Calculated properties

crystal  case  theory  remark  result
Al-O bond breaking by acid hydrolysis (H3O⁺, aqueous) in the Al(OH)F(H2O)-OAl(OH)2(H2O) cluster model of Al2O3  3 additional explicit water molecules, 1 M etchant, hydrolysis  r2SCAN-D4/SMD//B3LYP-D4  this method missed its lab check; the change with temperature is unreliable; the metal has fewer neighbors than in many solids, so may react far more easily than its film; the metal may hold too few waters; ωB97M-V's barriers on metals are below measured ones; forms with a further bridge, which can be much lower, were left out  common logarithm of the transition-state theory (TST) rate per bond per second in 1 molar etchant at 80 °C 4.4; common logarithm of the transition-state theory (TST) rate per bond per second in 1 molar etchant at 160 °C 5.6
the aqueous cleavage of the Si-Si bond of SiH2F-SiH3 (a cluster model of silicon) by HF2⁻  3 further explicit waters, etchant at 1 mol/L, associative path  DLPNO-CCSD(T)/CBS//B3LYP-D4 plus ωB97M-V/SMD solvation  this method missed its lab check; the change with temperature is unreliable  common logarithm of the transition-state theory (TST) rate per bond per second in 1 molar etchant at 80 °C 0.7
aq. HO2⁻ oxidation of Si(GeH3)2F-GeH3 (Si-Ge bond, cluster model for SiGe)  with 3 extra water molecules treated explicitly, 1 mol L⁻¹ etchant, oxidation via a multistep mechanism  r2SCAN-D4/SMD//B3LYP-D4  this method missed its lab check; the change with temperature is unreliable; rough, as its top isn't a saddle; ωB97M-V's barriers for Ge and SiGe are far above those from measured etch rates  common logarithm of the transition-state theory (TST) rate per bond per second in 1 molar etchant at 80 °C 6.5
the aqueous oxidation of the Si-Si bond of SiHF2-SiH3 (a cluster model of silicon) by peracetic acid  3 further explicit waters, etchant at 1 mol/L, multistep oxidation  PBE0-D3(BJ)/SMD//B3LYP-D4  this method missed its lab check; the change with temperature is unreliable  common logarithm of the transition-state theory (TST) rate per bond per second in 1 molar etchant at 80 °C 5.0
Si-O acid hydrolysis in Si(OH)3-OPO(OH)2 (cluster model of PSG, etchant: H3O⁺, solvent: water)  associative attack at 1 molar etchant, with 3 more water molecules included explicitly  DLPNO-CCSD(T)/CBS//B3LYP-D4 plus ωB97M-V/SMD solvation  this method missed its lab check; the change with temperature is unreliable; probably too high, as the hydronium must stay beside the bond  common logarithm of the transition-state theory (TST) rate per bond per second in 1 molar etchant at 80 °C 1.3; common logarithm of the transition-state theory (TST) rate per bond per second in 1 molar etchant at 160 °C 1.2
wet-etch step in which aqueous HF2⁻ breaks the Si-H bond of SiGe (modeled as the cluster Si(GeH3)F2-H)  associative attack at 1 molar etchant, with 3 more water molecules included explicitly  LC-ωPBE-D3(BJ)/SMD//B3LYP-D4  this method missed its lab check; the change with temperature is unreliable  common logarithm of the transition-state theory (TST) rate per bond per second in 1 molar etchant at 80 °C 5.8
breaking of the Ta-O bond in a cluster model of Ta2O5, TaO(OH)2-OTaO(OH)2, on reaction with F⁻ in the aqueous phase  with 3 extra explicit water molecules and 1 M etchant, route where the new group first attaches to the metal  PBE0-D3(BJ)/SMD//B3LYP-D4  this method missed its lab check; the change with temperature is unreliable; the metal has fewer neighbors than in many solids, so may react far more easily than its film; the metal may hold too few waters; ωB97M-V's barriers on metals are below measured ones; forms with a further bridge, which can be much lower, were left out  common logarithm of the transition-state theory (TST) rate per bond per second in 1 molar etchant at 80 °C 5.3
aqueous cleavage of the Ge-Si bond of Ge(OSiH3)3-SiH3 (a cluster model of SiGe under its native oxide) by F⁻  associative attack at 1 molar etchant, with 3 more water molecules included explicitly  ωB97M-V/C-PCM//B3LYP-D4  this method missed its lab check; the change with temperature is unreliable; B3LYP-D4 and ωB97M-V disagree, so the saddle may be misplaced; ωB97M-V's barriers for Ge and SiGe are far above those from measured etch rates  common logarithm of the transition-state theory (TST) rate per bond per second in 1 molar etchant at 80 °C -11.1
aqueous cleavage of the Si-C bond of Si(OH)3-CH2NH2 (a cluster model of a low-k film, as made or after a plasma) by OH⁻  associative attack at 1 molar etchant, with 3 more water molecules included explicitly  DLPNO-CCSD(T)/CBS//B3LYP-D4 plus ωB97M-V/SMD solvation  this method missed its lab check; the change with temperature is unreliable  common logarithm of the transition-state theory (TST) rate per bond per second in 1 molar etchant at 80 °C -2.5
acid hydrolysis of the Si–N bond of Si(OH)2-NH in the Si(OH)2NH(SiH2NH)2 ring (silicon nitride cluster model) with H3O⁺ in aqueous solution  associative attack at 1 molar etchant, with 3 more water molecules included explicitly  LC-ωPBE-D3(BJ)/SMD//B3LYP-D4  this method missed its lab check; the change with temperature is unreliable; ωB97M-V's Si-N barriers are far below those from measured etch rates  common logarithm of the transition-state theory (TST) rate per bond per second in 1 molar etchant at 80 °C 4.3; common logarithm of the transition-state theory (TST) rate per bond per second in 1 molar etchant at 160 °C 3.7
Si(NHSiH3)(OSiH3)(OH)-OSiH3 + HF2⁻ reaction in water (Si–O cleavage, silicon oxynitride cluster model)  associative attack at 1 molar etchant, with 3 more water molecules included explicitly  ωB97M-V/C-PCM//B3LYP-D4  this method missed its lab check; the change with temperature is unreliable  common logarithm of the transition-state theory (TST) rate per bond per second in 1 molar etchant at 80 °C 3.8
HF-mediated Sn–O bond scission in aqueous Sn(OH)3-OSn(OH)2CH3 (a molecular model of a tin-oxo photoresist)  with 3 extra explicit water molecules and 1 M etchant, route where the new group first attaches to the metal  ωB97M-V/C-PCM//B3LYP-D4  this method missed its lab check; the change with temperature is unreliable; rough, as its top isn't a saddle; the metal has fewer neighbors than in many solids, so may react far more easily than its film; the metal may hold too few waters; ωB97M-V's barriers on metals are below measured ones; forms with a further bridge, which can be much lower, were left out  common logarithm of the transition-state theory (TST) rate per bond per second in 1 molar etchant at 80 °C 6.6
oxidation of the Si-Si linkage in Si(SiH3)F2-SiH3 (a molecular model of silicon) in aqueous media with HOCl as the oxidant  with 3 extra water molecules treated explicitly, 1 mol L⁻¹ etchant, oxidation via a multistep mechanism  ωB97M-V/C-PCM//B3LYP-D4  this method missed its lab check; the change with temperature is unreliable  common logarithm of the transition-state theory (TST) rate per bond per second in 1 molar etchant at 80 °C -0.2
the aqueous cleavage of the Si-O bond of Si(OH)2F-OSiH3 (a cluster model of SiO2) by HF with HCl  3 further explicit waters, etchant at 1 mol/L, its parts already together, associative path  PBE0-D3(BJ)/SMD//B3LYP-D4  this method missed its lab check; the change with temperature is unreliable  decadic logarithm of the Eyring–Polanyi rate per bond in s⁻¹ at 80 °C with the pre-formed etchant complex at 1 mol dm⁻³ 4.0
OH⁻-mediated Ge–Si bond scission in the SiGe model cluster GeH3-SiH3 in water  direct mechanism with no adduct intermediate, 3 additional explicit waters, etchant concentration 1 mol/L  r2SCAN-D4/SMD//B3LYP-D4  this method missed its lab check; the change with temperature is unreliable; ωB97M-V's barriers for Ge and SiGe are far above those from measured etch rates  common logarithm of the transition-state theory (TST) rate per bond per second in 1 molar etchant at 80 °C -5.5
F⁻-induced scission of the Ge-H bond of Ge(GeH3)2(OH)-H (a Ge model cluster) in water  direct mechanism with no adduct intermediate, 3 additional explicit waters, etchant concentration 1 mol/L  ωB97M-V/C-PCM//B3LYP-D4  this method missed its lab check; the change with temperature is unreliable; rough, as its top isn't a saddle; ωB97M-V's barriers for Ge and SiGe are far above those from measured etch rates  common logarithm of the transition-state theory (TST) rate per bond per second in 1 molar etchant at 80 °C -9.8
the aqueous cleavage of the In-O bond of In(OH)2(H2O)-OIn(OH)2(H2O) (a cluster model of In2O3) by H2O2 (keeping its O-O bond)  3 further explicit waters, etchant at 1 mol/L, a path on which the metal first binds the new group  LC-ωPBE-D3(BJ)/SMD//B3LYP-D4  this method missed its lab check; the change with temperature is unreliable; the metal has fewer neighbors than in many solids, so may react far more easily than its film; the metal may hold too few waters; ωB97M-V's barriers on metals are below measured ones; forms with a further bridge, which can be much lower, were left out  common logarithm of the transition-state theory (TST) rate per bond per second in 1 molar etchant at 80 °C 6.9
aqueous cleavage of the In-N bond of [In(OH)3-NH2]⁻ (a cluster model of InN in an alkali) by H2O2 (keeping its O-O bond)  with 3 extra explicit water molecules and 1 M etchant, route where the new group first attaches to the metal  r2SCAN-D4/SMD//B3LYP-D4  this method missed its lab check; the change with temperature is unreliable; the metal has fewer neighbors than in many solids, so may react far more easily than its film; the metal may hold too few waters; ωB97M-V's barriers on metals are below measured ones  common logarithm of the transition-state theory (TST) rate per bond per second in 1 molar etchant at 80 °C 7.5
breaking of the Si-Ge bond in a cluster model of SiGe, SiH2(OH)-GeH3, on reaction with F⁻ in the aqueous phase  associative attack at 1 molar etchant, with 3 more water molecules included explicitly  r2SCAN-D4/SMD//B3LYP-D4  this method missed its lab check; the change with temperature is unreliable; rough, as its top isn't a saddle; ωB97M-V's barriers for Ge and SiGe are far above those from measured etch rates  common logarithm of the transition-state theory (TST) rate per bond per second in 1 molar etchant at 80 °C 4.9
H3PO4-assisted hydrolysis of the Si–N bond in the silicon nitride cluster model Si(NH2)2(OH)-NHSiH3 in aqueous solution  associative attack at 1 molar etchant, with 3 more water molecules included explicitly  r2SCAN-D4/SMD//B3LYP-D4  this method missed its lab check; the change with temperature is unreliable; probably overstates the barrier, as another protonated group would leave first; ωB97M-V's Si-N barriers are far below those from measured etch rates  common logarithm of the transition-state theory (TST) rate per bond per second in 1 molar etchant at 80 °C 6.5; common logarithm of the transition-state theory (TST) rate per bond per second in 1 molar etchant at 160 °C 7.7
V–O bond cleavage in VO(OH)2-OVO(OH)2 (a cluster model of V2O5) by HCl in aqueous solution  extra explicit H2O: 3, etchant: 1 mol/L, preassociated, pathway: metal binds incoming ligand first  LC-ωPBE-D3(BJ)/SMD//B3LYP-D4  this method missed its lab check; the change with temperature is unreliable; the metal has fewer neighbors than in many solids, so may react far more easily than its film; the metal may hold too few waters; ωB97M-V's barriers on metals are below measured ones; forms with a further bridge, which can be much lower, were left out  decadic logarithm of the Eyring–Polanyi rate per bond in s⁻¹ at 80 °C with the pre-formed etchant complex at 1 mol dm⁻³ 3.4
HF2⁻-mediated Si–O bond scission in the SiO2 model cluster Si(OH)3-OSi(OH)3 in water  associative attack at 1 molar etchant, with 4 more water molecules included explicitly  r2SCAN-D4/SMD//B3LYP-D4  this method missed its lab check; the change with temperature is unreliable  common logarithm of the transition-state theory (TST) rate per bond per second in 1 molar etchant at 80 °C 6.2
Ge(SiH3)(OH)2-SiH3 + CH3C(O)OOH reaction in water (Ge-Si bond oxidation, cluster model of SiGe)  with 3 extra water molecules treated explicitly, 1 mol L⁻¹ etchant, oxidation via a multistep mechanism  ωB97M-V/C-PCM//B3LYP-D4  this method missed its lab check; the change with temperature is unreliable; ωB97M-V's barriers for Ge and SiGe are far above those from measured etch rates  common logarithm of the transition-state theory (TST) rate per bond per second in 1 molar etchant at 80 °C -0.6
the aqueous cleavage of the Si-N bond of Si(NHSiH3)2F-NHSiH3 (a cluster model of silicon nitride) by H3PO4  3 further explicit waters, etchant at 1 mol/L, associative path  PBE0-D3(BJ)/SMD//B3LYP-D4  this method missed its lab check; the change with temperature is unreliable; ωB97M-V's Si-N barriers are far below those from measured etch rates  common logarithm of the transition-state theory (TST) rate per bond per second in 1 molar etchant at 80 °C 5.2; common logarithm of the transition-state theory (TST) rate per bond per second in 1 molar etchant at 160 °C 4.8